Calculations on the reaction Ge(CF₃)(g) → Ge(g) + CF₃(g) with CCSD(T)//ωB97X-D3(BJ) (remark: not checked against measurements; an atom's spin-orbit lowering may be too small) yield a bond dissociation energy at 0 K of 2.56 eV. With PBE0-D3(BJ)//ωB97X-D3(BJ), we obtain for the gas-phase dissociation AlH(NHtBu) → AlH + NHtBu (remark: not checked against measurements) a bond dissociation energy at 0 K of 2.85 eV. Calculations on the SiCl₂ + OH dissociation channel of the isolated SiCl₂(OH) molecule with PBE0-D3(BJ)//ωB97X-D3(BJ) (remark: not checked against measurements) yield a bond dissociation energy at 0 K of 3.59 eV. With PBE0-D3(BJ)//ωB97X-D3(BJ), we obtain for the gas-phase dissociation Al(acac)2 → Al(acac) + acac (acac: acetylacetonato) (remark: not checked against measurements) a bond dissociation energy at 0 K of 4.78 eV.